revPBE+D3(BJ) gives the (110) surface of AuCuCd2Pb2 (F222) (9.5 Å film) a work function of 3.85 eV.
GGA-PBE gives a (110) slab of Ru₂FePb (Fm3̄m) (4.4 Å film) a DOS near E_F (about ±0.2 eV) of 1.459 states/eV per atom, a spin polarization around the Fermi energy of 17.33 % and a largest local magnetic moment (spin contribution) of 2.775 μB.
PET-OMat-S (machine-learned potential) predicts that Sr₃GaN₃ (P6₃/m) has a C44 of 38.34 GPa, a ν (Hill average) of 0.242, a polycrystalline P-wave velocity of 4.937 km/s, a polycrystalline shear wave velocity of 2.881 km/s and an elastic Debye temperature θ_D of 352.8 K.
HSE06@PBE gives a (100) slab of KO₃Cl (Pnma) (6.9 Å film) an E_vac − E_CBM of 0.78 eV.
WC predicts that Ag_Hg (site 1 of 3) in Cd₃Hg₃Se₂Te₄ (P1) (1 in 6) (remark: doubtful: it includes the strain energy of another functional's geometry) has a ΔE_sub of 0.80 eV.
DFT-LDA gives a free-standing 2D crystal of GeAsSe (Pnna) (1 layer) an E_vac − E_CBM of 4.07 eV.
GGA-PBEsol predicts that the (110) surface of CoRu (P4/mmm) (3.6 Å film) has a work function of 4.87 eV.
GGA-PBE gives Ta₃AlSi₂C₅ (Cm) (remark: doubtful: it includes the strain energy of another functional's geometry) a ΔE_f of 0.08 eV/atom.
r²SCAN predicts that neutral V_K in KZnP (P6₃/mmc) (under -1% of biaxial strain in the (0001) plane, 24-atom cell, from the pure elements) (remark: doubtful: it includes the strain energy of another functional's geometry) has an E_form of 2.06 eV.
PET-OMat-S (machine-learned potential) predicts that a (101̄1) slab of SrCd₂As₂ (P3̄m1) (3.4 Å film) has a surface energy per unit area of 0.44 J/m2.
DFT-LDA gives a (112̄0) slab of YAlO₃ (R3̄c) (10.5 Å film) an E_vac − E_CBM of 2.67 eV.
r²SCAN predicts that PtGeO₃ (Cc) has a computed min. direct gap of 0.934 eV.